Calculated properties

According to rev-vdW-DF2, Rh(chd) adsorbed on Rh(211) (chd: 1,3-cyclohexadiene) (remark: this method missed its lab check) has an E_form (ref. Rh(s), CH4(g), H2(g)) of 4.07 eV.

According to RPBE//rev-vdW-DF2, SiC(CH3)(NCH3)2/Ru(10-11) (remark: the same calculation in rev-vdW-DF2 missed its lab check) has an E_form using CH4, NH3, SiH4 and H2 gases as references of 4.37 eV.